| Crystal | Space group | System | Method | Result |
|---|---|---|---|---|
| orthorhombic MoRuBe | Pnma | - | r2SCAN+rVV10 | compression modulus 261 GPa |
| MnSn4 | I4/mmm | - | r2SCAN+DMFT at 600 K with a fixed double counting, paramagnetic, with an assumed rate for phonons | DMFT resistivity at 600 K 69 uOhm cm; Seebeck coefficient S at T = 600 K from dynamical mean-field theory 6.8 μV/K |
| Zr3Al3N | Fd-3m | - | HSE06 | Λ at κ$_{cum}$/κ$_{L}$ = 0.5 (HSE06 phonon BTE, 300 K) 69.3 nm; relative contribution of four-phonon processes to the scattering of heat-carrying modes at 300 K, from the Boltzmann transport equation with HSE06 3.7 % |
| orthorhombic BeRh$_{2}$O$_{4}$(101) surface | Pnma | - | r2SCAN+U | ionization potential 4.9 eV |
| rhombohedral ordered Mg$_{0.5}$Hg$_{0.5}$O | R-3m | - | r2SCAN, on the structure from r2SCAN, of the electrons alone, at long wavelengths | n (r²SCAN) 2.199; r2SCAN birefringence 0.261 |
| orthorhombic Zn$_{2}$GeSiN$_{4}$ | Pmn2$_{1}$ | - | r²SCAN | magnetization M 0.0 μB/atom |
| rhombohedral HfSnO$_{3}$ | R-3 | - | perturbation theory (r2SCAN) | ε$_{∞}$ used in AMSET 4.4 |
| monoclinic Ce$_{2}$Si$_{2}$O$_{7}$ | - | - | HSE06 | calculated smallest valence-to-conduction band separation at the same k-point 4.36 eV |
| tetragonal HfZrSb(001) surface | I4/mmm | - | r²SCAN | surface energy γ 1.2 J/m^2 |
| NaCl-type ScAs | - | temperature: 300, grain: 20 | HSE06 | relative contribution of four-phonon processes to the scattering of heat-carrying modes at 300 K, from the Boltzmann transport equation with HSE06 13.5 %; Λ at κ$_{cum}$/κ$_{L}$ = 0.5 (HSE06 phonon BTE, 300 K) 44.3 nm |
| MgCdSn2P4 | I-4 | temperature: 300 | PBEsol | κ$_{lat}$,c (300 K, BTE, PBEsol) 12.70 W m⁻¹ K⁻¹ |
| trigonal BaZnO$_{2}$ | P3$_{1}$21 | - | r²SCAN | ΔH$_{f}$ -2.3 eV/atom |
| rhombohedral La$_{6}$WO$_{12}$ | R-3 | - | r²SCAN | shear modulus G 54 GPa; elastic modulus (E) 143 GPa |
| Mn3Zn11 | Immm | (012) surface | r²SCAN | surface energy γ 1.1 J/m^2 |
| BeGeP2 | I-42d | (110) surface | r²SCAN | surface energy γ 1.1 J/m^2 |
| orthorhombic LaPS(100) surface | Pnma | - | r²SCAN | surface energy γ 0.7 J/m^2 |